Computed values

Task: estimate the r²SCAN result for Li2ZrS3 (C2/m).
Answer: net moment 0.00 μB/atom

Q: What does r2SCAN+rVV10 give for KPdBr3 (Pnma)?
A: The net moment is 0.00 μB/atom.